compound  space group  system  theory  remark  result
Al2Ti  Cmmm  (111) top surface, current along [10-1], single crystal with fully diffuse surfaces, with the a axis shorter than b  r2SCAN + a Boltzmann size-effect model  not checked against measurements; its bulk resistivity comes from a calculation that missed its lab check  295 K resistivity of a 5 nm-thick film 38.8 μΩ·cm; 295 K resistivity of a 10 nm-thick film 28.2 μΩ·cm; 295 K resistivity of a 20 nm-thick film 22.4 μΩ·cm
GaN (wurtzite), Sc content 33.3% of cation sites  -  Ga$_{32}$Sc$_{16}$N$_{48}$ SQS (one configuration), (0001) film strained biaxially by -2%, homogeneous +P to -P or reverse switching through the layered hexagonal structure  PBEsol  not checked against measurements  ΔE$_{sw}$ (switching barrier) 425.0 meV per formula unit; energy of the polarization-reversed state with respect to the starting state, for a fixed dopant arrangement 0.6 meV per formula unit
the gas-phase ion-pair formation e⁻ + LaCl3(C2H4) → LaCl2(C2H4)⁺ + Cl⁻ + e⁻  -  -  CCSD(T)//ωB97X-D3(BJ)  not checked against measurements  0 K thermochemical threshold energy 7.38 eV
second transition state in the aqueous oxidation of the Ge-Si bond of Ge(OH)2F-SiH3 (a cluster model of SiGe) by H2O2  -  3 further explicit waters, etchant at 1 mol/L, multistep oxidation; at this point: Ge-Si breaks and H transfer  ωB97M-V/SMD//B3LYP-D4  -  Wiberg bond order (WBO) of the germanium–silicon bond to the leaving group 0.39; partial charge on the central Ge from IAO population analysis 1.01 e; IAO atomic charge on the departing Si atom 0.83 e
a free-standing (100) film of 6 cation layers cut from polar orthorhombic (Pca21) ZrO2  -  polar axis c, with 1 × (O replaced by NH) on each face per 26 Å² cell  PBEsol on r2SCAN+rVV10 geometries  not checked against measurements  surface energy per unit area (mean of both faces, relative to the crystal and free NH3 and H2O at 0 K) 2.11 J/m²; total energy referenced to the monoclinic (P21/c) bulk crystal and isolated NH$_{3}$ and H$_{2}$O at T = 0 K 617.0 meV per cation; parent-crystal ΔE vs. bulk monoclinic (P21/c) 52.3 meV per cation; substitution energy relative to the clean slab, per O replaced by NH, with NH$_{3}$ as reactant and H$_{2}$O as by-product (negative if exothermic) 1.048 eV
a-InZnO (In:Zn = 1:5)  -  In atom (bonded to 5 O; 2.68 Å from the defect) at interstitial H (charge -1; as H on metal; nearest metals Zn at 1.7 Å, Zn at 1.7 Å, In at 2.7 Å, In at 3.0 Å and Zn at 3.0 Å)  HSE06 on r2SCAN geometries  such values missed their lab check, which had only other elements; a learned potential made the glass; usually not the lowest form at this charge  QCC C_Q for In-115 307 MHz
Ag on Ru's site in amorphous Ru80P20  -  mean over sites  r2SCAN  this method missed its lab check; a learned potential made the glass; sites were chosen for an easy hop of the host's atom  Q − Q$_{self}$ for the vacancy hop, with Ru as the self-diffusing atom (barrier difference less binding) -0.78 eV
NH adsorbed on Si-terminated CoSi2(111) precovered with 16.1 Si per nm²  -  1.12 nm² cell  RPBE//rev-vdW-DF2  the same calculation in rev-vdW-DF2 missed its lab check on clean surfaces  formation energy relative to NH$_{3}$(g) and H$_{2}$(g) 1.06 eV; weakening of adsorption relative to the clean surface (positive if weaker) 0.40 eV
the gas-phase silylation Ni(CH2CHCH2)Cp + Si2H6 → Ni(SiH3)Cp + SiH3CH2CHCH2  -  -  PW6B95-D3(BJ)//ωB97X-D3(BJ)  not checked against measurements  enthalpy of activation at 298 K (triplet pathway, from separated reactants) 82.0 kJ mol⁻¹
non-crystalline Al$_{2}$O$_{3}$ layer over a non-crystalline In$_{3}$GaZn$_{2}$O$_{8}$ underlayer  -  O atom (bonded to 3 Al at 1.73 to 1.89 Å; 2.9 Å from the defect's centre; 3.2 Å into the amorphous Al2O3 from the interface) at an O vacancy with added N (charge -1; 5.3 Å into the amorphous Al2O3 from the interface) in a stack  HSE06  one small model of the interface  net charge on O from ground-state IAO population analysis -0.91 e
ZrO$_{2}$ (polar orthorhombic Pca2₁) doped with Sc on 6.25% of the cation sublattice and charge-balanced by vacancies on 1.56% of O sites  -  (001)-oriented film at +1% epitaxial strain, biaxial, one Zr$_{30}$Sc$_{2}$O$_{63}$ special quasirandom structure, uniform switching through the Pbcm phase, oxygen ions passing through the cation planes  HSE06 on r2SCAN+rVV10 geometries  not checked against measurements  ΔE$_{sw}$ (switching barrier) 170.3 meV per formula unit
amorphous Ta2O5 with 4.7 OH per nm²  -  reaction [C2H3O2]* + Ru(tmm)(CO)3 → [C2H3O2]Ru(tmm)(CO)2* + CO (Ru(tmm)(CO)3 = tricarbonyl(trimethylenemethane)ruthenium) at a full inhibitor layer of acetic acid (bound by AcOH + OH* → C2H3O2* + H2O; 3.9 per nm²), less one molecule per cell,, 1.27 nm² cell  rev-vdW-DF2//r2SCAN+rVV10  not checked against measurements; one patch of a glass that a learned potential made; the slab has a lower form  reaction energy before product desorption, relative to the separated reactants 0.44 eV; ΔE$_{r}$ for non-interacting reactants going to non-interacting products 0.66 eV
perovskite polymorph of SrTiO$_{3}$  -  (001) film at +0.5% biaxial strain, space group Ima2, pseudocubic axes a ≤ b  r2SCAN+rVV10  this method missed its lab check; the cell is polar, so this may be a frozen ferroelectric's response; its symmetry isn't settled; r2SCAN+rVV10 missed a lab check of how strain shifts anatase's soft mode; omits the quantum motion that keeps real SrTiO3 non-polar  a-axis soft-mode frequency 22 cm⁻¹; soft-mode frequency ω$_{s}$ in the b direction 22 cm⁻¹; soft-mode frequency ω$_{s}$ in the c direction 41 cm⁻¹; soft-mode fraction of the ionic dielectric constant along a 0.46; soft-mode fraction of the ionic dielectric constant along b 0.46; soft-mode fraction of the ionic dielectric constant along c 0.21
HfO$_{2}$ (polar orthorhombic Pca2₁) doped with Mg on 3.12% of the cation sublattice and charge-balanced by vacancies on 1.56% of O sites  -  (001)-oriented film at -2% epitaxial strain, biaxial, one Hf$_{31}$MgO$_{63}$ special quasirandom structure, uniform switching in which polar layers become spacers and vice versa  HSE06 on r2SCAN+rVV10 geometries  not checked against measurements  ΔE$_{sw}$ (switching barrier) 76.3 meV per formula unit
α-alumina  -  H in an interstitial position, charge +1, C1 symmetry, local vibrational mode: the 2nd highest of 3, a bend or wag of H across its bond to O  r2SCAN  -  harmonic wavenumber ν̃ 1295 cm⁻¹; harmonic frequency with the defect's H replaced by D 949 cm⁻¹
gas-phase reaction La(iPr-fmd)3 + H2O → La(OH)(iPr-fmd)2 + HiPr-fmd  -  iPr-fmd: N,N'-diisopropylformamidinato  transition-state theory on ωB97M-V//PBE0-D3(BJ)  not checked against measurements; the saddle lies below the separated products; the reactants first form a complex; the barrier from the reactants' complex may be much higher  log10 of the pseudo-first-order rate constant in s⁻¹ at 100 Pa of co-reactant and 400 °C 6.4
OH/H-terminated Si(100)-(2×1) (one of each per dimer, all OH on the same side of the dimer row)  -  band of the C-H stretch of CH2 bonded to C and N (the lower in wavenumber of 2 such; one mode per cell) at the reacting site after the step O-H* + Hf(NEtMe)4 → O-Hf(NEtMe)3* + HNEtMe, 1.2 nm² per periodic cell  PBEsol  the product may have lower forms  band position (harmonic approximation) 2858 cm⁻¹
AlN (wurtzite), Y content 8.33% of cation sites  -  (0001) film, +1% biaxial strain, one Al$_{44}$Y$_{4}$N$_{48}$ SQS  r2SCAN+rVV10  -  mean net Bader charge of Al 2.49 e; mean net Bader charge of Y 1.98 e; mean net Bader charge of N -2.45 e
Hf$_{0.5}$Zr$_{0.5}$O$_{2}$ in the monoclinic P21/c structure with 1.56% O-site vacancies, uncompensated  -  -2% biaxial strain relative to the polar phase's (001) plane, lowest-energy orientation for this phase, one Hf$_{16}$Zr$_{16}$O$_{63}$ SQS cell  LDA  not checked against measurements  computed band gap (counting any defect levels) 1.22 eV
the reaction cyclo[C(CH(CH3)2)CH(O)CHC(CH3)CHCH]* + O* → cyclo[C(CH(CH3)2)CH(O)CHC(CH2)CHCH]* + OH* on Ru(0001)  -  -  rev-vdW-DF2  not checked against measurements  reaction energy with each species adsorbed separately 0.10 eV
cubic gallium arsenide  -  Ru in an interstitial position, energetically preferred configuration in each charge state  DD-r2SCAN  -  minimum principal component of the elastic dipole tensor, charge state +1, Fermi level at the valence band maximum (positive for expansion) 1.6 eV; intermediate principal value of the elastic dipole tensor (positive = expansive) for charge state +1, Fermi level at the VBM 1.6 eV; largest principal elastic dipole component, q = +1, Fermi level referenced to and set at the VBM (positive sign for lattice dilation) 7.4 eV
gaseous As(OH)3  -  name: trihydroxyarsine  ωB97M-V//ωB97X-D3(BJ)  -  As 4p character of the excess-electron orbital in the fragmented anion 69 %; O 2p character of the excess-electron orbital in the fragmented anion 27 %; excess-electron MO character beyond the occupied free-atom AO shells in the dissociated anion 4 %; square root of the mean-square radius of the fragmented anion's excess-electron orbital 1.8 Å
hydroxylated bixbyite-type Y$_{2}$O$_{3}$(111) (3.1 bridging OH nm⁻²)  -  band of the bend of OH bonded to three Y (the lower in wavenumber of 2 such; 6 modes per cell), 1.9 nm² per periodic cell  rev-vdW-DF2  not checked against measurements  out-of-plane IR intensity per cell 13 km/mol
gas-phase reaction CH3CHNCH3 → CH3CHNCH2 + H  -  -  optB88-vdW//PBE0-D3(BJ)  not checked against measurements  298 K enthalpy of reaction 356.5 kJ mol⁻¹